Calculations on the reaction HfCp(NMe2)3 → C11H22HfN3* + H* (by C-H scission; HfCp(NMe2)3 = (cyclopentadienyl)tris(dimethylamido)hafnium) at a full inhibitor layer of trimethoxy(propyl)silane (bound by Si(nPr)(OMe)3 → SiC5H13O2* + CH2O* + ½ H2; 2.0 per nm²) on clean W(110) (1.48 nm² cell) with r2SCAN+rVV10 (remark: not checked against measurements; a product has no bond to the surface, and might desorb; the inhibitors move aside, over an unknown barrier) yield an energy of the adsorbed products relative to the separated reactants of -0.08 eV.

With ωB97X-D3(BJ), we obtain for the vapor-phase conversion of Nb(CH3)3Cl2 and Si2H6 into NbH(CH3)3Cl and SiH3SiH2Cl by exchange of ligands a length of the first reactant's niobium–chlorine bond undergoing reaction of 2.32 Å, a first-reactant Mayer bond order for the Nb–Cl bond that undergoes reaction of 1.15, a q_Hirshfeld(Nb) in the first reactant of 0.79 e, an internuclear distance of the reacting Si–H bond in the second reactant of 1.49 Å, a Mayer bond order of the reacting Si-H bond in the second reactant of 0.95 and a Hirshfeld stockholder charge on the Si atom where the second reactant reacts of 0.2 e.

Calculations on the aqueous Si(CH2SiH3)(OH)2-NHSiH3 + OH⁻ reaction (Si–N cleavage, SiCN cluster model) (3 further explicit waters, etchant at 1 mol/L, associative path) with LC-ωPBE-D3(BJ)/SMD//B3LYP-D4 (remark: this method missed its lab check) yield a Gibbs free energy of association of the separated reactants into the reactant complex at 25 °C of -6.9 kJ/mol, a Gibbs free energy of the first transition state (Si-O bond formation) relative to the separated reactants at 25 °C of 60.7 kJ/mol, a Gibbs free energy of the intermediate (adduct) relative to the separated reactants at 25 °C of 35.5 kJ/mol, a ΔG(separated reactants → TS2) for Si–N bond cleavage with transfer of hydrogen at 25 °C of 67.2 kJ/mol and a ΔG_PC relative to isolated reactants (T = 25 °C) of -34.7 kJ/mol.

With a mean-field microkinetic model on RPBE//rev-vdW-DF2 (worse than guessing on published processes), we obtain for Ru thermal ALD process Ru(EtCp)2/CH3CH2OH on Ru(0001) (doses: 10 Pa for 2 s then 100 Pa for 10 s, with 5 s purges) (remark: this model missed its lab check; the model has no sink for the precursor's carbon, so any that stays limits growth; no growth of Ru; that may be false, as this functional puts deposition too far uphill) a net Ru GPC at 100 °C of 0.00 atoms/nm², a net Ru GPC at 200 °C of 0.00 atoms/nm², a net Ru GPC at 300 °C of 0.00 atoms/nm² and a net Ru GPC at 400 °C of 0.00 atoms/nm².